DFT results

crystal & space group & method & result \\
\hline
FrCoPO4 & Pna21 & r2SCAN+U & electron occupation of the 3d subshell per cobalt atom 7.2; cobalt 3d band centre (filled states only, valence band top at zero) -2.50 eV; electron occupation of the 3p subshell per phosphorus atom 1.1; phosphorus 3p band centre (filled states only, valence band top at zero) -5.69 eV; electron occupation of the 2p subshell per oxygen atom 5.2; oxygen 2p band centre (filled states only, valence band top at zero) -3.43 eV \\
Nb2Te6I & P21/c & r2SCAN+rVV10 & electron occupation of the 4d subshell per niobium atom 4.3; niobium 4d band centre (filled states only, valence band top at zero) -2.29 eV; electron occupation of the 5s subshell per tellurium atom 1.8; tellurium 5s band centre (filled states only, valence band top at zero) -11.11 eV; electron occupation of the 5p subshell per tellurium atom 4.1; tellurium 5p band centre (filled states only, valence band top at zero) -2.82 eV \\
CoFe2Ti3 & P4/mmm & DFT (r2SCAN) & electron occupation of the 3d subshell per titanium atom 2.9; Ti 3d-band center vs. E_F (occupied states) -2.21 eV; electron occupation of the 3d subshell per iron atom 6.9; Fe 3d-band center vs. E_F (occupied states) -1.91 eV; electron occupation of the 3d subshell per cobalt atom 7.8; Co 3d-band center vs. E_F (occupied states) -2.48 eV \\
V2MnFe & Fm-3m & DFT (r2SCAN) & electron occupation of the 3d subshell per vanadium atom 3.9; V 3d-band center vs. E_F (occupied states) -2.13 eV; electron occupation of the 3d subshell per manganese atom 5.8; Mn 3d-band center vs. E_F (occupied states) -2.68 eV; electron occupation of the 3d subshell per iron atom 6.7; Fe 3d-band center vs. E_F (occupied states) -3.25 eV \\